Calculated properties

Q: What does BEEF-vdW give for orthorhombic rubidium hydrogen sulfide (space group #63) (P = 3 GPa, initial space group Cmcm)?
A: The theoretical minimum direct band gap is 3.436 eV.

Q: What does HLE16 give for monoclinic SrY2F8 (space group #12)?
A: The direction-averaged optical dielectric constant is 2.206 and the zero-frequency electronic refractive index (directional average) is 1.485.